Calculated properties

MgCdS2 (C2/m, no. 12)
functional: r2SCAN
elastic constant (C44): 45.1 GPa
elastic constant (C55): 45.2 GPa
elastic constant (C66): 45.4 GPa
elastic constant (C15): -0.2 GPa
elastic constant (C25): 0.4 GPa
elastic constant (C35): -1.4 GPa